Task: estimate the PBEsol on r2SCAN geometries result for a single interstitial Pt atom in a-Pd78Cu6Si16 (geometry-optimized from the largest cavities, site average) (remark: not checked against measurements; a learned potential made the glass; other atoms move most in some hops).
Answer: solution energy at the easiest hop's saddle (against bulk Pt) 1.12 eV

Task: estimate the RPBE on r2SCAN geometries result for a single interstitial Ta atom in a-Cu50Ta50 (geometry-optimized from the largest cavities, site average) (remark: not checked against measurements; a learned potential made the glass; other atoms move most in some hops).
Answer: solution energy at the easiest hop's saddle (against bulk Ta) 2.10 eV

Task: estimate the r2SCAN result for a single interstitial Zr atom in a-Ru50Ta50 (geometry-optimized from the largest cavities, site average) (remark: not checked against measurements; a learned potential made the glass; some hops end in hardly any well).
Answer: solution energy at the easiest hop's saddle (against bulk Zr) 2.14 eV

Task: estimate the r2SCAN result for a single interstitial Mo atom in a-Ni55W45 (geometry-optimized from the largest cavities, site average) (remark: not checked against measurements; a learned potential made the glass; other atoms move most in some hops).
Answer: solution energy at the easiest hop's saddle (against bulk Mo) 2.92 eV

Q: What does PBEsol on r2SCAN geometries give for an extra Nb atom in amorphous Ru50Ta50 (relaxed from the largest voids, mean over sites) (remark: not checked against measurements; a learned potential made the glass; other atoms move most in some hops)?
A: The solution energy at the easiest hop's saddle (against bulk Nb) is 2.12 eV.

Task: estimate the PBEsol on r2SCAN geometries result for a single interstitial Rh atom in a-Cu50Zr50 (geometry-optimized from the largest cavities, site average) (remark: not checked against measurements; a learned potential made the glass; other atoms move most in some hops).
Answer: solution energy at the easiest hop's saddle (against bulk Rh) -0.24 eV

Q: What does RPBE on r2SCAN geometries give for a single interstitial Mo atom in a-Pd80Si20 (geometry-optimized from the largest cavities, site average) (remark: not checked against measurements; a learned potential made the glass; the electronic state varies in some hops)?
A: The solution energy at the easiest hop's saddle (against bulk Mo) is 2.23 eV.